OH-terminated amorphous SiO2 (4.1 OH nm⁻²), etch step (*O)2SiF2 + CHF3(g) → (*O)SiF3 + *OCHF2 (CHF3 breaking the Si-O back bond; once the site has reacted with 1 HF), cleavage of the 1.61 Å bond of the Si initially coordinated by F at 1.57 and 1.58 Å and O at 1.60 and 1.61 Å, cell area 1.45 nm²; rev-vdW-DF2//r2SCAN+rVV10 (remark: r2SCAN+rVV10 missed its lab check on barriers; one patch of a glass that a learned potential made; one site of one small amorphous model; the saddle may be that of another motion; the surface is metastable, as it has a lower form); intrinsic activation barrier (referenced to the adsorbed reactants) 2.28 eV; E(TS) − E(separated reactants) 1.94 eV; activation energy of the reverse reaction 2.28 eV; E_a,overall (largest value of later-state energy minus earlier-state energy) 2.28 eV
Ge(110) with H termination away from the reaction site, reaction SiH2CH3* → SiH* + CH4(g) (elimination from an adsorbed fragment; the group's CH3 leaves with one of its own H atoms) at two bonded surface atoms (Ge-SiH2CH3 and Ge-H), cell cross-section 1.36 nm² parallel to the surface; rev-vdW-DF2//r2SCAN+rVV10 (remark: not checked against measurements); ΔE‡ (from the start of the path) 2.57 eV; reverse barrier from the adsorbed products 1.21 eV
m-HfO2(-111), clean surface, ligand transfer O* + BF3 → O-BF2* + F*, which hands F to a top Hf atom (originally bonded to 6 O), simulation cell with a 1.31 nm² cross-section parallel to the surface; r2SCAN+rVV10 (remark: not checked against measurements; a higher saddle may lie on the way; the saddle covers only a later part of the step); ΔE‡ relative to the adsorbed state 0.42 eV; energy of the transition state relative to the isolated reactants -2.14 eV
mono-Cl-terminated Si(111), one Cl per top-layer Si, etch step Cl2(g) → Cl (held as an anion, near the surface but with no covalent bond to it) + Cl (on its neighbour Si and a further Si), with the surface's Si-Si parted (the first reaction of Cl2 near the Si-Si back bond of (*Si)3SiCl), simulation cell with a 1.15 nm² cross-section parallel to the surface; r2SCAN+rVV10 (remark: this method missed its lab check on barriers; another bond may react more easily); ΔE‡ relative to the adsorbed state 1.64 eV; energy of the transition state relative to the isolated reactants 1.50 eV; E_a,rev 0.25 eV; overall barrier height, max(E_j − E_i) for state j after state i 1.64 eV
Si(110) with H termination away from the reaction site, reaction SiH2Cl2(g) → SiHCl2* + H* (dissociative adsorption) at two bonded surface atoms (bare Ge and bare Ge), cell cross-section 1.25 nm² parallel to the surface; rev-vdW-DF2//r2SCAN+rVV10 (remark: r2SCAN+rVV10 missed its lab check on barriers); transition-state energy relative to the adsorbed state 0.76 eV; apparent activation energy (TS relative to the separated reactants) 0.38 eV; reverse reaction barrier 1.91 eV; overall kinetic barrier (largest cumulative energy climb between any state and a later one) 0.76 eV
Cu (111), bare, reaction MoO2Cl2 → MoO2Cl* + Cl*, cell footprint 0.88 nm²; r2SCAN+rVV10 (remark: this method missed its lab check on barriers); ΔE‡ (from the adsorbed state) 0.08 eV; apparent barrier (transition state vs. separated reactants) -1.37 eV
NH2/NH-terminated β-Si3N4(0001) (6.0 NH2/nm², 6.0 NH/nm²), etch step (*N)2SiF2 + MeOH(g) → (*N)SiF2(OCH3) + *NH (MeOH breaking the Si-N back bond; once the site has reacted with 1 HF; the site also has a dative bond to *NH2), computational cell spanning 1.50 nm² in the surface plane; HSE06-D3(BJ)//r2SCAN+rVV10 (remark: r2SCAN+rVV10 missed its lab check on barriers); intrinsic activation barrier (referenced to the adsorbed reactants) 1.97 eV; E(TS) − E(separated reactants) 1.41 eV
TiN (100), bare, reaction SiH3(NSi2H6) → SiH3* + NSi2H6*, cell footprint 1.16 nm²; r2SCAN+rVV10 (remark: this method missed its lab check on barriers; from a constrained structure, not a true saddle); ΔE‡ (from the adsorbed state) 0.04 eV; apparent barrier (transition state vs. separated reactants) -1.86 eV
Ru(0001) with 8.9 F per nm² on its terrace, etch step *RuOF2 + *F → RuOF3(g) (the Ru is an adatom, and takes F from the terrace), 1.01 nm² cell; RPBE//r2SCAN+rVV10 (remark: not checked against measurements); barrier height 0.46 eV; reverse barrier from the adsorbed products 0.59 eV
amorphous Al2O3 with 7.2 OH per nm², reaction C3H4F3S* + H* → CF3C2H4SH at a full inhibitor layer of CF3C2H4SH (bound by CF3C2H4SH + OH* → C3H4SF3* + H2O; 2.7 per nm²), 1.11 nm² cell; ωB97M-V//r2SCAN+rVV10 (remark: r2SCAN+rVV10 missed its lab check on layers' densities and losses; one patch of a glass that a learned potential made; the slab has a lower form); barrier height 0.36 eV; ΔE_rxn to the adsorbed products 0.22 eV; reaction energy with products at infinite separation 1.14 eV; product desorption energy 0.92 eV
bare Si(001)-2×1 surface with one Sn atom buried just below the reaction site, reaction SiH4(g) → SiH3* + H* (dissociative adsorption) at the two atoms of one dimer (bare Si and bare Si), cell cross-section 2.36 nm² parallel to the surface; HSE06-D3(BJ)//r2SCAN+rVV10 (remark: r2SCAN+rVV10 missed its lab check on barriers); transition-state energy relative to the adsorbed state 0.23 eV; apparent activation energy (TS relative to the separated reactants) -0.23 eV; reverse reaction barrier 2.08 eV
(110)-oriented ZnF2 surface, ligand transfer F* + SiCl4 → Cl* + SiFCl3, which hands Cl to a top Zn atom (originally bonded to 5 F), simulation cell with a 1.65 nm² cross-section parallel to the surface; ωB97M-V//r2SCAN+rVV10 (remark: r2SCAN+rVV10 missed its lab check on barriers); ΔE‡ relative to the adsorbed state 0.60 eV; energy of the transition state relative to the isolated reactants -0.16 eV; reverse barrier from the adsorbed products 0.85 eV; overall barrier including desorption (largest rise from any state to a later one) 0.60 eV
amorphous Ta2O5 surface with an OH density of 4.7 nm⁻², reaction O-H* + HfCp2Me2 → O-Hf(C5H5)Me2* + CpH (HfCp2Me2 = bis(cyclopentadienyl)dimethylhafnium), cell footprint 1.27 nm²; HSE06-D3(BJ)//r2SCAN+rVV10 (remark: r2SCAN+rVV10 missed its lab check on barriers; one patch of a glass that a learned potential made; the slab has a lower form); ΔE‡ (from the adsorbed state) 1.49 eV; apparent barrier (transition state vs. separated reactants) -0.09 eV